Calculated properties

* SrSc2S4 (space group I422): r²SCAN average electron effective mass 0.86 m_0
* C6H6IP (space group P21/m): HLE16 (remark: doubtful) average electron effective mass 2.90 m_0